Relaxed structures from a DFT study of one Y atom on free-standing monolayer 1H-MoSe2 with two neighbouring empty Se columns

They can include metastable forms and reference structures, such as a clean host or a free molecule. Learned potentials proposed many of the starting structures, and made any amorphous part.

A slab (Mo27Se50Y, net moment 1 μB), relaxed in r2SCAN+rVV10:
78
Lattice="14.8664 8.5831 0 -14.8664 8.5831 0 0 0 17" pbc="T T F"
Se -13.905 9.11 6.503
Se -2.44 4.237 6.649
Se -10.817 7.15 6.615
Se 12.525 7.348 6.571
Se 2.555 12.861 6.577
Se 5.834 12.853 6.642
Se 0.785 4.112 6.67
Se -5.761 4.322 6.659
Se -0.823 7.136 6.68
Se 2.474 7.079 6.701
Se 5.808 7.11 6.701
Se -7.457 7.2 6.692
Se -4.119 7.189 6.678
Se 9.159 7.193 6.693
Se 0.831 10.019 6.675
Se 4.163 9.964 6.656
Se 7.481 10.003 6.663
Se -5.769 10.066 6.713
Se -2.426 10.084 6.691
Se 10.829 10.07 6.652
Se -7.412 12.878 6.734
Se -4.024 12.969 6.702
Se -0.684 13.031 6.655
Se 4.089 4.184 6.754
Se -9.19 10.035 6.755
Mo 13.951 8.71 8.13
Mo -12.699 7.595 8.187
Mo -2.363 2.349 8.311
Mo 0.402 2.282 8.32
Mo -0.831 5.19 8.324
Mo -7.42 5.258 8.315
Mo -4.11 5.256 8.319
Mo 9.155 5.294 8.35
Mo -9.161 8.108 8.34
Mo -5.774 8.136 8.345
Mo -2.457 8.14 8.332
Mo 0.827 8.095 8.33
Mo 4.146 8.073 8.336
Mo 7.479 8.113 8.34
Mo 10.849 8.201 8.321
Mo 2.519 10.946 8.3
Mo 5.817 10.95 8.31
Mo -4.069 11.037 8.346
Mo 9.123 10.999 8.319
Mo -0.762 11.062 8.334
Mo 4.16 13.793 8.284
Mo 1.085 13.935 8.259
Mo -2.321 14.02 8.294
Mo 2.439 5.149 8.359
Mo 5.778 5.225 8.382
Mo -7.438 10.967 8.385
Mo 4.092 2.363 8.495
Se -12.719 9.76 9.812
Se -10.909 7.106 9.94
Se -2.45 4.236 9.985
Se 0.742 4.152 10.009
Se -5.765 4.323 9.972
Se -0.822 7.133 9.975
Se 2.465 7.106 9.98
Se -7.467 7.168 9.975
Se -4.11 7.17 9.984
Se 5.81 7.156 10.003
Se 9.178 7.21 9.984
Se 12.666 7.424 9.951
Se 0.856 10.028 9.966
Se 4.156 9.994 9.972
Se 7.476 10.028 9.982
Se -5.734 10.051 10.004
Se -2.414 10.077 9.985
Se 10.837 10.086 9.984
Se -7.383 12.896 10.013
Se 2.547 12.869 9.966
Se 5.809 12.864 9.961
Se -3.982 12.994 9.959
Se -0.655 13.109 9.972
Se 4.103 4.285 10.072
Se -9.097 9.972 10.067
Y 0.574 16.023 10.497

A slab (Mo27Se50Y, net moment 1 μB), relaxed in r2SCAN+rVV10:
78
Lattice="14.8664 8.5831 0 -14.8664 8.5831 0 0 0 17" pbc="T T F"
Se 0.768 4.103 6.434
Se 4.14 4.294 6.41
Se -10.882 7.189 6.434
Se -9.056 10.02 6.417
Se 2.556 12.893 6.431
Se -5.739 4.312 6.483
Se -2.421 4.288 6.45
Se 7.492 4.325 6.497
Se 2.492 7.086 6.49
Se -7.454 7.199 6.49
Se -4.102 7.186 6.468
Se -0.798 7.155 6.47
Se 5.838 7.171 6.474
Se 9.209 7.224 6.525
Se -14.042 9.039 6.479
Se 0.867 10.03 6.49
Se 4.17 10.006 6.477
Se 7.509 10.039 6.484
Se -5.711 10.067 6.481
Se -2.401 10.073 6.489
Se 10.908 10.067 6.519
Se 5.823 12.887 6.474
Se -3.997 12.984 6.537
Se 12.631 7.325 6.59
Se -0.693 13.028 6.553
Mo 0.185 2.337 8.107
Mo 2.495 5.116 8.112
Mo -0.796 5.238 8.128
Mo -7.407 5.269 8.126
Mo -4.097 5.282 8.131
Mo 5.786 5.263 8.124
Mo -12.71 7.54 8.077
Mo -5.753 8.149 8.125
Mo -2.441 8.133 8.13
Mo 0.849 8.096 8.127
Mo 4.165 8.091 8.125
Mo 7.491 8.137 8.143
Mo -9.154 8.178 8.117
Mo -7.398 10.965 8.128
Mo -4.05 11.027 8.147
Mo 2.528 10.97 8.142
Mo 5.828 10.974 8.133
Mo -10.545 11.072 8.12
Mo 4.158 13.834 8.135
Mo -2.288 2.476 8.158
Mo 9.158 5.298 8.158
Mo 10.878 8.182 8.203
Mo -0.746 11.004 8.158
Mo 9.154 11.001 8.155
Mo 1.103 13.908 8.153
Mo -2.357 13.961 8.219
Mo 14.052 8.45 8.335
Se 2.494 7.071 9.747
Se 0.794 4.105 9.774
Se -5.747 4.337 9.787
Se -2.431 4.315 9.816
Se 4.134 4.294 9.824
Se 7.463 4.312 9.773
Se -0.794 7.149 9.784
Se -10.889 7.197 9.767
Se -7.461 7.203 9.753
Se -4.108 7.189 9.786
Se 5.818 7.161 9.783
Se 9.144 7.212 9.805
Se -13.602 9.264 9.796
Se -9.063 10.016 9.824
Se -2.417 10.038 9.797
Se 0.886 9.992 9.791
Se 4.177 9.993 9.788
Se 7.492 10.041 9.8
Se -5.73 10.051 9.784
Se 10.873 10.106 9.827
Se -4.054 12.931 9.811
Se -0.688 12.932 9.844
Se 5.831 12.892 9.786
Se 2.579 12.889 9.857
Se 12.436 7.266 9.991
Y 0.226 15.457 10.59

A slab (Mo27Se50Y, net moment 1 μB), relaxed in r2SCAN+rVV10:
78
Lattice="14.8664 8.5831 0 -14.8664 8.5831 0 0 0 17" pbc="T T F"
Se 0.855 0.5 6.422
Se -2.421 4.35 6.439
Se 4.146 4.311 6.45
Se -10.917 7.204 6.447
Se -9.072 10.024 6.434
Se 0.796 4.127 6.482
Se -5.758 4.322 6.487
Se 2.5 7.104 6.519
Se -7.474 7.199 6.502
Se -4.112 7.186 6.498
Se -0.793 7.167 6.504
Se 5.848 7.177 6.5
Se 9.232 7.196 6.538
Se 0.855 10.02 6.507
Se 4.152 10.013 6.484
Se 7.494 10.039 6.485
Se 10.889 10.039 6.501
Se -5.733 10.051 6.504
Se -2.424 10.052 6.515
Se -7.378 12.902 6.525
Se -4.007 12.935 6.549
Se 2.473 12.921 6.467
Se 5.781 12.897 6.474
Se -0.719 12.965 6.532
Se -2.213 15.824 6.548
Mo 0.136 2.323 8.087
Mo -2.327 2.53 8.114
Mo 2.503 5.153 8.149
Mo -7.439 5.266 8.131
Mo -4.109 5.272 8.15
Mo -12.747 7.611 8.113
Mo -5.772 8.136 8.148
Mo 4.171 8.108 8.149
Mo -9.177 8.176 8.125
Mo 2.51 10.975 8.149
Mo 5.807 10.982 8.135
Mo 9.134 11.01 8.142
Mo -10.55 11.071 8.146
Mo 4.118 13.858 8.13
Mo -0.805 5.247 8.157
Mo 5.796 5.275 8.155
Mo -2.447 8.128 8.163
Mo 0.854 8.104 8.158
Mo 7.518 8.139 8.153
Mo 10.912 8.157 8.19
Mo -7.413 10.955 8.153
Mo -4.071 10.999 8.176
Mo -0.766 10.994 8.18
Mo -5.695 13.86 8.176
Mo -2.337 13.908 8.216
Mo 0.943 13.941 8.164
Mo -0.459 16.454 8.224
Se 0.781 4.084 9.778
Se -5.782 4.338 9.789
Se 2.506 7.099 9.786
Se -10.908 7.211 9.78
Se -7.492 7.193 9.762
Se -4.125 7.18 9.809
Se -0.789 7.16 9.814
Se 5.842 7.181 9.803
Se 9.192 7.198 9.808
Se -13.688 9.255 9.824
Se -9.078 10.004 9.847
Se -5.753 10.032 9.812
Se -2.426 10.036 9.831
Se 0.879 10.011 9.816
Se 4.163 10.019 9.802
Se 7.472 10.052 9.795
Se 10.82 10.085 9.817
Se -7.397 12.89 9.797
Se -4.04 12.91 9.83
Se -0.689 12.94 9.848
Se 2.499 12.916 9.82
Se 5.779 12.903 9.784
Se -2.424 4.321 9.85
Se 4.145 4.306 9.85
Se -2.266 15.815 9.966
Y -1.379 1.272 10.578

A slab (Mo27Se50Y, net moment 1 μB), relaxed in r2SCAN+rVV10:
78
Lattice="14.8664 8.5831 0 -14.8664 8.5831 0 0 0 17" pbc="T T F"
Se -9.001 10.036 6.431
Se 0.774 4.108 6.509
Se 4.101 4.163 6.516
Se -5.76 4.323 6.492
Se -2.425 4.346 6.455
Se 7.49 4.348 6.519
Se 2.506 7.08 6.534
Se -7.382 7.194 6.478
Se -4.085 7.183 6.508
Se -0.778 7.158 6.526
Se 5.825 7.159 6.51
Se 9.228 7.219 6.546
Se -10.785 7.356 6.464
Se -13.975 8.997 6.489
Se -2.431 10.034 6.525
Se 0.867 10.028 6.524
Se 4.122 10.046 6.503
Se 10.88 10.041 6.503
Se -5.709 10.062 6.509
Se 7.462 10.051 6.493
Se -0.829 12.91 6.512
Se 5.742 12.956 6.497
Se 2.392 13.052 6.526
Se -4.055 12.931 6.55
Se -2.184 15.804 6.587
Mo 0.164 2.269 8.13
Mo -2.336 2.518 8.118
Mo -7.426 5.295 8.136
Mo -9.025 8.168 8.133
Mo -12.004 8.806 8.122
Mo -10.638 10.737 8.132
Mo 5.782 11.018 8.139
Mo 9.117 11.014 8.145
Mo 4.079 13.969 8.135
Mo 2.458 5.117 8.162
Mo -0.809 5.231 8.178
Mo 5.798 5.236 8.159
Mo -4.111 5.271 8.16
Mo 9.152 5.298 8.186
Mo -5.737 8.141 8.159
Mo -2.436 8.121 8.18
Mo 0.874 8.099 8.174
Mo 4.161 8.108 8.158
Mo 7.496 8.144 8.16
Mo 10.907 8.177 8.196
Mo -7.358 11.018 8.16
Mo -4.071 10.998 8.192
Mo -0.782 10.957 8.193
Mo 2.483 11.039 8.162
Mo -2.413 13.865 8.232
Mo 0.631 13.958 8.198
Mo -0.3 16.111 8.233
Se 0.777 4.076 9.806
Se 4.105 4.142 9.785
Se -5.791 4.335 9.795
Se 7.465 4.336 9.818
Se 2.519 7.076 9.795
Se -7.405 7.186 9.802
Se -4.103 7.172 9.825
Se -0.774 7.154 9.831
Se 5.821 7.16 9.806
Se 9.188 7.223 9.819
Se -10.782 7.342 9.775
Se -9.023 10.018 9.849
Se -5.738 10.043 9.83
Se 0.893 10.022 9.828
Se 4.14 10.053 9.799
Se 7.441 10.067 9.794
Se 10.794 10.088 9.816
Se 2.434 13.049 9.801
Se 5.742 12.959 9.769
Se -2.435 4.309 9.859
Se -13.778 9.074 9.909
Se -2.433 10.018 9.853
Se -4.095 12.907 9.86
Se -0.794 12.882 9.903
Se -2.211 15.805 9.961
Y -1.42 1.279 10.569

A slab (Mo27Se50Y, net moment 1 μB), relaxed in r2SCAN+rVV10:
78
Lattice="14.8664 8.5831 0 -14.8664 8.5831 0 0 0 17" pbc="T T F"
Se -4.096 7.426 6.748
Se -13.943 8.982 6.727
Se 4.132 4.192 6.823
Se 7.461 4.307 6.841
Se -2.434 4.514 6.781
Se 5.777 7.104 6.841
Se 9.102 7.118 6.81
Se -10.777 7.272 6.817
Se 7.341 9.936 6.766
Se 10.789 9.901 6.848
Se -9.107 10.035 6.82
Se 0.887 10.02 6.843
Se 4.13 10.009 6.848
Se -5.759 10.115 6.844
Se -2.407 10.121 6.825
Se -4.048 12.946 6.847
Se -0.755 12.903 6.789
Se 2.494 12.961 6.823
Se 0.882 4.018 6.857
Se -5.609 4.252 6.925
Se 2.503 7.072 6.856
Se -7.395 7.182 6.859
Se -0.775 7.168 6.889
Se 5.812 12.921 6.875
Se -2.146 15.828 6.891
Y -1.644 1.138 8.5
Mo 1.505 2.163 8.5
Mo -3.701 3.23 8.5
Mo 2.508 5.119 8.5
Mo -0.747 5.181 8.5
Mo 5.792 5.205 8.5
Mo -7.357 5.267 8.5
Mo -3.99 5.713 8.5
Mo 10.744 7.949 8.5
Mo 0.892 8.108 8.5
Mo 4.145 8.071 8.5
Mo 7.428 8.066 8.5
Mo -9.078 8.162 8.5
Mo -5.747 8.213 8.5
Mo -2.457 8.251 8.5
Mo -12.139 8.534 8.5
Mo 8.897 10.72 8.5
Mo -10.753 10.906 8.5
Mo -7.428 11.01 8.5
Mo -4.069 11.046 8.5
Mo -0.753 10.994 8.5
Mo 2.51 10.998 8.5
Mo 5.789 10.957 8.5
Mo -5.75 13.842 8.5
Mo 0.795 13.825 8.5
Mo -2.35 13.85 8.5
Mo 4.113 13.916 8.5
Mo -0.073 15.967 8.5
Se 0.882 4.018 10.143
Se -5.609 4.252 10.074
Se 2.503 7.072 10.144
Se -7.396 7.182 10.14
Se -0.775 7.168 10.11
Se 5.812 12.921 10.124
Se -2.146 15.828 10.109
Se 4.132 4.192 10.177
Se 7.461 4.307 10.16
Se -2.434 4.513 10.218
Se 5.777 7.104 10.159
Se 9.102 7.119 10.19
Se -10.777 7.272 10.183
Se 7.341 9.936 10.233
Se 10.789 9.901 10.152
Se -9.108 10.035 10.18
Se 0.887 10.02 10.157
Se 4.131 10.009 10.152
Se -5.759 10.115 10.156
Se -2.406 10.121 10.174
Se -4.048 12.946 10.153
Se -0.755 12.903 10.21
Se 2.494 12.962 10.176
Se -4.096 7.426 10.252
Se -13.943 8.982 10.273

A slab (Mo27Se50Y, net moment 1 μB), relaxed in r2SCAN+rVV10:
78
Lattice="14.8664 8.5831 0 -14.8664 8.5831 0 0 0 17" pbc="T T F"
Se -2.568 15.666 6.634
Se 2.63 12.856 6.805
Se 4.048 4.226 6.949
Se -5.753 4.339 6.921
Se 0.717 4.281 6.918
Se 7.417 4.3 6.933
Se -2.445 4.418 6.886
Se -10.877 7.108 6.929
Se 2.471 7.122 6.933
Se 5.799 7.125 6.919
Se -4.155 7.238 6.929
Se 9.125 7.201 6.898
Se -0.843 7.252 6.917
Se 0.852 10.035 6.904
Se 4.196 9.979 6.898
Se 7.521 10.027 6.903
Se -5.818 10.065 6.939
Se -2.457 10.099 6.928
Se 10.977 10.135 6.895
Se -4.1 12.905 6.913
Se -0.703 12.948 6.883
Se 5.83 12.876 6.926
Se -7.495 7.199 6.951
Se -9.222 10.016 6.956
Se 1.948 1.193 7.185
Y 14.269 8.482 7.852
Mo 10.857 8.191 8.482
Mo 2.541 10.946 8.537
Mo 1.051 13.77 8.533
Mo -2.381 13.886 8.511
Mo 3.954 2.32 8.559
Mo -2.229 2.647 8.577
Mo 2.427 5.211 8.597
Mo 5.752 5.223 8.585
Mo -7.417 5.265 8.584
Mo -4.134 5.331 8.582
Mo 9.12 5.289 8.559
Mo -0.855 5.381 8.601
Mo -9.197 8.108 8.601
Mo 0.831 8.142 8.576
Mo 4.153 8.085 8.569
Mo 7.476 8.117 8.559
Mo -5.815 8.165 8.593
Mo -2.488 8.198 8.586
Mo -7.492 10.982 8.594
Mo -4.128 11.032 8.582
Mo -0.761 11.04 8.568
Mo 5.847 10.951 8.562
Mo 9.19 11.003 8.551
Mo 4.158 13.793 8.59
Mo 0.28 2.643 8.707
Mo -12.539 7.669 8.72
Se 12.643 7.34 10.029
Mo 0.282 15.458 10.077
Se 4.057 4.207 10.214
Se -5.749 4.312 10.224
Se 7.443 4.324 10.224
Se 2.484 7.148 10.228
Se 5.812 7.145 10.223
Se -7.479 7.187 10.237
Se -4.149 7.232 10.245
Se 9.198 7.228 10.173
Se -9.23 10.025 10.213
Se 0.875 10.048 10.213
Se 4.185 9.993 10.214
Se 7.531 10.024 10.209
Se -5.807 10.075 10.242
Se -2.451 10.111 10.23
Se 10.963 10.098 10.167
Se 5.835 12.845 10.236
Se -4.06 12.971 10.198
Se 1.003 0.724 10.314
Se -2.457 4.407 10.291
Se -10.811 7.1 10.337
Se -0.839 7.277 10.256
Se 2.545 12.82 10.253
Se -0.757 13.001 10.281
Se 0.714 4.371 10.366

A slab (Mo27Se50Y, net moment 1 μB), relaxed in r2SCAN+rVV10:
78
Lattice="14.8664 8.5831 0 -14.8664 8.5831 0 0 0 17" pbc="T T F"
Y 2.944 1.775 6.604
Se 0.506 0.405 6.746
Se 0.89 4.02 6.885
Se -5.745 4.334 6.922
Se -2.405 4.324 6.868
Se 4.23 4.354 6.928
Se -0.761 7.149 6.91
Se -4.106 7.2 6.916
Se -10.971 7.359 6.85
Se -2.403 10.049 6.936
Se 0.887 10.026 6.922
Se 4.182 10.034 6.916
Se -9.027 10.074 6.933
Se 7.521 10.071 6.934
Se 10.939 10.054 6.94
Se 5.774 12.946 6.913
Se -0.721 12.963 6.942
Se 2.476 12.952 6.887
Se -2.365 15.735 6.924
Se 7.517 4.341 6.999
Se 2.534 7.098 6.959
Se -7.489 7.229 6.967
Se 5.88 7.206 6.959
Se 9.204 7.209 6.982
Se -5.722 10.059 6.959
Se -4.052 12.899 6.964
Mo 0.071 2.216 8.542
Mo -0.742 5.212 8.543
Mo -12.851 7.704 8.538
Mo 4.09 13.95 8.541
Mo -2.248 2.526 8.567
Mo 2.566 5.141 8.605
Mo -7.43 5.285 8.567
Mo -4.093 5.296 8.566
Mo 5.845 5.319 8.645
Mo -5.757 8.148 8.592
Mo -2.42 8.117 8.572
Mo 0.877 8.105 8.57
Mo 4.192 8.13 8.59
Mo -9.189 8.229 8.608
Mo 7.527 8.179 8.607
Mo 10.906 8.157 8.612
Mo -7.363 10.982 8.647
Mo -4.052 10.988 8.611
Mo -0.74 10.999 8.586
Mo 2.533 11.003 8.567
Mo 5.821 11.022 8.569
Mo 9.188 11.019 8.581
Mo -5.682 13.87 8.631
Mo -2.397 13.859 8.618
Mo 0.937 13.967 8.582
Mo -0.582 16.296 8.6
Mo 4.482 2.61 8.763
Se 0.834 4.023 10.173
Se -5.742 4.345 10.22
Se -2.385 4.338 10.247
Se -0.757 7.12 10.21
Se 2.512 7.116 10.212
Se -7.483 7.197 10.206
Se -4.088 7.181 10.236
Se -11 7.301 10.211
Se -2.38 10.022 10.245
Se 0.901 10.022 10.226
Se 4.179 10.057 10.232
Se 7.512 10.104 10.238
Se 10.948 10.088 10.232
Se 2.507 12.959 10.237
Se 5.753 12.961 10.201
Se 0.709 0.487 10.291
Se 7.517 4.343 10.284
Se 5.867 7.247 10.268
Se 9.205 7.231 10.255
Se -5.694 10.026 10.275
Se -4.038 12.89 10.28
Se -0.692 12.953 10.251
Se -2.328 15.762 10.311
Se 4.19 4.437 10.396
Se -8.967 9.995 10.393

A slab (Mo27Se50Y, net moment 1 μB), relaxed in r2SCAN+rVV10:
78
Lattice="14.8664 8.5831 0 -14.8664 8.5831 0 0 0 17" pbc="T T F"
Se -5.778 4.269 6.647
Se -2.436 4.319 6.562
Se 0.756 4.253 6.575
Se 7.429 4.297 6.637
Se 2.498 7.132 6.617
Se 5.827 7.149 6.644
Se -7.522 7.156 6.648
Se -4.169 7.17 6.608
Se -0.829 7.204 6.59
Se -5.838 10.023 6.627
Se -2.486 10.04 6.595
Se 0.859 10.023 6.603
Se 4.161 10.025 6.634
Se 10.98 10.039 6.64
Se -4.098 12.892 6.606
Se -0.757 12.912 6.589
Se 2.423 12.95 6.622
Se -2.227 15.766 6.55
Se 2.086 1.259 6.672
Se 4.076 4.21 6.652
Se -10.954 7.187 6.682
Se 9.223 7.2 6.652
Se -9.224 10 6.666
Se 7.525 10.026 6.659
Se 5.744 12.89 6.659
Mo 0.438 2.433 8.242
Mo -2.171 2.494 8.225
Mo -0.833 5.297 8.248
Mo -2.4 13.832 8.248
Mo -0.398 16.241 8.183
Mo 3.951 2.316 8.313
Mo -7.453 5.243 8.299
Mo 2.438 5.212 8.27
Mo 5.764 5.224 8.287
Mo -4.125 5.26 8.261
Mo -9.199 8.104 8.312
Mo -5.827 8.11 8.277
Mo -2.494 8.134 8.252
Mo 0.836 8.116 8.257
Mo 4.149 8.103 8.281
Mo 7.516 8.11 8.294
Mo 10.979 8.124 8.268
Mo -7.498 10.967 8.288
Mo -4.139 10.983 8.262
Mo -0.803 10.967 8.252
Mo 2.481 10.987 8.275
Mo 5.816 10.968 8.299
Mo 9.215 10.955 8.304
Mo -5.731 13.844 8.274
Mo 4.051 13.854 8.309
Mo 0.783 13.962 8.267
Mo -12.714 7.969 8.352
Se 4.07 4.249 9.926
Se -5.753 4.293 9.932
Se -2.427 4.314 9.91
Se 0.735 4.256 9.922
Se 7.443 4.304 9.929
Se 2.475 7.133 9.92
Se 5.818 7.148 9.93
Se -7.492 7.161 9.944
Se -4.145 7.169 9.917
Se -0.833 7.198 9.91
Se 9.243 7.189 9.909
Se -9.197 10.014 9.94
Se -5.814 10.025 9.921
Se -2.478 10.034 9.912
Se 0.841 10.014 9.917
Se 4.141 10.019 9.936
Se 7.52 10.016 9.943
Se 11.067 10.023 9.943
Se -4.083 12.887 9.914
Se -0.764 12.892 9.916
Se 2.396 12.933 9.946
Se 5.751 12.883 9.948
Se -2.145 15.725 9.941
Se 2.086 1.315 10.005
Se -10.919 7.165 9.974
Y -0.755 0.918 10.45

A slab (Mo27Se50Y, net moment 1 μB), relaxed in r2SCAN+rVV10:
78
Lattice="14.8664 8.5831 0 -14.8664 8.5831 0 0 0 17" pbc="T T F"
Se 0.937 0.565 6.503
Se 0.782 4.219 6.613
Se -2.452 4.361 6.577
Se -0.818 7.205 6.642
Se -2.239 15.752 6.57
Se -5.775 4.289 6.677
Se 7.446 4.303 6.728
Se 2.506 7.104 6.691
Se 5.832 7.133 6.711
Se -10.914 7.2 6.671
Se -7.499 7.179 6.701
Se -4.156 7.2 6.656
Se 9.22 7.193 6.699
Se 0.863 10.013 6.661
Se 4.165 10.001 6.681
Se 7.518 10.02 6.692
Se -5.805 10.051 6.698
Se -2.462 10.056 6.662
Se 10.94 10.055 6.653
Se -4.056 12.913 6.69
Se -0.73 12.923 6.653
Se 2.449 12.929 6.653
Se 5.768 12.88 6.684
Se 4.094 4.184 6.752
Se -9.2 10.025 6.751
Mo -0.349 16.309 8.13
Mo 0.225 2.366 8.186
Mo -2.257 2.549 8.258
Mo -7.442 5.247 8.332
Mo 2.44 5.173 8.338
Mo -4.127 5.286 8.301
Mo -0.842 5.284 8.284
Mo -12.691 7.783 8.321
Mo -5.802 8.132 8.335
Mo -2.475 8.142 8.31
Mo 0.843 8.107 8.315
Mo 4.159 8.092 8.345
Mo 7.523 8.118 8.344
Mo 10.981 8.141 8.292
Mo -4.1 10.999 8.337
Mo -0.78 10.98 8.32
Mo 2.497 10.974 8.323
Mo 5.821 10.963 8.335
Mo 9.198 10.97 8.335
Mo 4.079 13.846 8.328
Mo -5.704 13.859 8.345
Mo -2.339 13.875 8.32
Mo 0.852 13.941 8.313
Mo 5.778 5.236 8.381
Mo -9.188 8.115 8.358
Mo -7.453 10.969 8.377
Mo -10.775 10.94 8.491
Se 2.092 1.266 9.809
Se 0.698 4.16 9.939
Se -5.753 4.304 9.968
Se -2.448 4.348 9.966
Se 7.476 4.319 10.008
Se -10.901 7.146 10.01
Se 2.474 7.109 9.974
Se -7.48 7.161 9.981
Se -4.133 7.181 9.972
Se -0.822 7.177 9.961
Se 5.838 7.168 10.002
Se 9.263 7.214 9.956
Se -5.765 10.034 9.999
Se -2.445 10.039 9.981
Se 0.86 10.007 9.974
Se 4.154 10.015 9.986
Se 7.52 10.029 9.986
Se 11.024 10.038 9.971
Se -4.035 12.922 9.98
Se -0.715 12.921 9.985
Se 2.442 12.921 9.989
Se 5.766 12.882 9.978
Se -2.104 15.837 9.951
Se 4.087 4.295 10.062
Se -9.104 9.99 10.068
Y -0.704 1.069 10.498

A slab (Mo27Se50Y, net moment 1 μB), relaxed in r2SCAN+rVV10:
78
Lattice="14.8664 8.5831 0 -14.8664 8.5831 0 0 0 17" pbc="T T F"
Se -2.44 4.4 6.609
Se 10.661 9.988 6.607
Se -5.787 4.334 6.719
Se -7.411 7.22 6.722
Se -4.103 7.218 6.728
Se -10.753 7.265 6.693
Se -13.907 8.949 6.713
Se 7.39 10.037 6.735
Se 5.735 12.936 6.748
Se 0.91 3.987 6.79
Se 4.123 4.27 6.767
Se 7.47 4.348 6.779
Se -0.758 7.083 6.797
Se 2.498 7.081 6.802
Se 5.8 7.169 6.771
Se 9.181 7.196 6.792
Se -2.442 10.031 6.768
Se 0.842 10.016 6.784
Se 4.093 10.032 6.766
Se -9.138 10.086 6.752
Se -5.757 10.09 6.758
Se -4.055 12.946 6.794
Se -0.832 12.927 6.756
Se 2.389 13.016 6.771
Se -2.169 15.872 6.829
Mo -2.77 2.574 8.239
Mo 4.038 2.406 8.421
Mo -0.799 5.09 8.394
Mo -7.438 5.307 8.372
Mo -4.097 5.295 8.355
Mo 5.804 5.27 8.437
Mo 9.142 5.286 8.434
Mo -2.445 8.102 8.411
Mo 0.871 8.085 8.436
Mo 4.143 8.109 8.435
Mo 7.462 8.144 8.414
Mo -9.07 8.156 8.386
Mo -5.757 8.159 8.392
Mo 10.865 8.231 8.399
Mo -12.084 8.513 8.403
Mo -7.422 11.022 8.418
Mo -4.086 11.008 8.432
Mo -0.806 10.969 8.437
Mo 2.463 11.026 8.422
Mo 5.753 11.009 8.396
Mo 9.07 10.981 8.358
Mo 4.082 13.945 8.392
Mo 0.668 13.952 8.436
Mo 1.487 2.184 8.463
Mo 2.473 5.147 8.462
Mo -2.41 13.913 8.461
Mo -0.222 16.114 8.461
Se -5.786 4.335 10.003
Se -0.783 7.061 10.035
Se -7.412 7.203 10.039
Se -4.118 7.177 10.044
Se 9.186 7.224 10.045
Se 7.419 10.069 10.045
Se 5.754 12.945 10.021
Se 4.144 4.247 10.117
Se -2.479 4.308 10.069
Se 7.473 4.334 10.082
Se 2.5 7.106 10.091
Se -10.711 7.246 10.08
Se 5.819 7.184 10.088
Se 12.674 7.339 10.118
Se -2.449 10.006 10.087
Se 0.853 10.019 10.082
Se -9.132 10.056 10.062
Se -5.768 10.056 10.068
Se 4.117 10.057 10.07
Se 10.716 10.065 10.075
Se -4.077 12.928 10.094
Se -0.809 12.916 10.135
Se 2.422 13.026 10.063
Se 0.845 3.982 10.153
Se -13.736 8.815 10.254
Y -1.272 1.661 10.393

A slab (Mo27Se50Y, net moment 1 μB), relaxed in r2SCAN+rVV10:
78
Lattice="14.8664 8.5831 0 -14.8664 8.5831 0 0 0 17" pbc="T T F"
Se 1.044 0.644 6.494
Se 0.738 4.238 6.56
Se -5.774 4.303 6.649
Se -2.471 4.389 6.559
Se -10.877 7.129 6.574
Se -4.164 7.224 6.63
Se -0.833 7.228 6.621
Se 0.852 10.026 6.638
Se 4.166 9.989 6.647
Se -2.461 10.089 6.639
Se 10.928 10.071 6.623
Se 2.489 12.898 6.609
Se 5.8 12.855 6.637
Se -2.201 15.815 6.6
Se 4.061 4.179 6.704
Se 7.447 4.312 6.67
Se 2.489 7.097 6.662
Se 5.827 7.133 6.666
Se -7.512 7.19 6.664
Se 9.228 7.205 6.668
Se -9.237 10.021 6.702
Se 7.521 10.015 6.656
Se -5.811 10.067 6.659
Se -4.035 12.945 6.663
Se -0.697 12.974 6.651
Mo -0.36 16.539 8.14
Mo 0.231 2.437 8.177
Mo -2.281 2.575 8.231
Mo -12.643 7.653 8.225
Mo 2.42 5.155 8.305
Mo 5.765 5.221 8.315
Mo -7.446 5.253 8.299
Mo -4.136 5.312 8.279
Mo -0.851 5.308 8.264
Mo 9.156 5.285 8.306
Mo -9.216 8.119 8.312
Mo -5.821 8.15 8.299
Mo 0.834 8.116 8.292
Mo 4.155 8.079 8.307
Mo 7.518 8.112 8.307
Mo -2.488 8.171 8.287
Mo 10.965 8.172 8.277
Mo -7.486 10.98 8.313
Mo -4.113 11.025 8.304
Mo -0.778 11.011 8.299
Mo 2.507 10.962 8.293
Mo 5.829 10.951 8.301
Mo 9.188 10.981 8.304
Mo 4.13 13.811 8.285
Mo -2.329 13.919 8.3
Mo 0.978 13.965 8.284
Mo 3.977 2.31 8.387
Se 1.952 1.148 9.742
Se 0.686 4.18 9.939
Se -5.763 4.32 9.939
Se -2.46 4.37 9.945
Se 2.47 7.101 9.941
Se -7.504 7.18 9.941
Se -4.152 7.212 9.945
Se -0.836 7.204 9.939
Se 9.25 7.215 9.927
Se 0.855 10.021 9.948
Se -4.032 12.946 9.944
Se -0.686 12.97 9.949
Se -2.132 15.864 9.945
Se 4.067 4.229 9.975
Se 7.456 4.315 9.955
Se -10.915 7.121 9.97
Se 5.828 7.143 9.956
Se -9.189 10.008 9.976
Se 4.16 9.997 9.953
Se 7.517 10.02 9.954
Se -5.8 10.058 9.953
Se -2.455 10.076 9.954
Se 10.991 10.067 9.952
Se 2.484 12.898 9.962
Se 5.789 12.864 9.953
Y -0.857 1.118 10.506
